First-principles data

cubic perovskite AuCsBr₃ by r2SCAN+rVV10 => density 6.13 g/cm³, energy above competing phases 33 meV/atom, cohesive energy 2.80 eV/atom, states at Fermi level 0.18 per eV per atom
copper phosphide Cu₈P (I4/mmm) by r2SCAN => calculated band gap 0.00 eV
MgTi3ON3 (P4/mmm) by PBEsol => phonon-limited resistivity at 300 K along the best direction 15.28 μΩ cm, ratio of the highest to the lowest resistivity by direction 50.94, resistivity at 300 K of a square wire 8 nm wide 21.8 μΩ cm
intermetallic BaPt₂ (Fd3̄m) by PBEsol => volume 20.5 Å³/atom
Sc2(CN2)3 (R-3c) by r2SCAN, of the electrons alone, at long wavelengths => refractive index 2.080, birefringence 0.713
CsSCN (Pnma) by r2SCAN+rVV10 => net moment 0.00 μB/atom
NaZrO(BO3) (Pnma) by HSE06 => calculated band gap 5.55 eV
intermetallic La₃Th₂ (R3̄m) by r2SCAN+rVV10 => net moment 0.00 μB/atom
Rb₂SeI₂Cl₄ (I4/m) by r2SCAN+rVV10 => mean mass of the heavier carrier 1.53 mₑ, ratio of the heavier carrier's mean mass to the lighter one's 4.23
thorium iridium boride ThIrB₂ (Pnma) by PET-MAD, Reuss's bound at 300 K, on a structure that the potential relaxed and DFT didn't => Reuss bulk modulus at 300 K by a learned potential 179.6 GPa
TlNi2S2 (I4/mmm) by r2SCAN => largest atomic moment 0.53 μB, magnetisation 0.00 T, size of the spin polarisation at Fermi level 0.0 %, lead of parallel spins over the best other order -8 meV per magnetic atom
intermetallic CaY₂Al₂ (Pmmn), spin polarization neglected by r2SCAN => density 3.08 g/cm³, cohesive energy 3.84 eV/atom, states at Fermi level 0.956 per eV per atom